Simulation summary

rhombohedral GeTe(11$\bar{2}$0) covered by cubic ScS(100) / r2SCAN+rVV10 (remark: this method failed a lab check: work of separation) / work of interfacial separation 0.801 J/m²